Simulation summary

Formula & System & Functional & Minimum C-Mo distance [Å] & q$_{Bader}$(C solute) [e] & Segregation-induced normal expansion of the grain boundary, relative to the undecorated boundary [Å] \\
\hline
C at the Σ19 (116)[1-10] symmetric tilt grain boundary in bcc Mo & interstitial, 3.27 solute atoms per nm² & DFT (r2SCAN) & 2.23 & -1.57 & 0.04 \\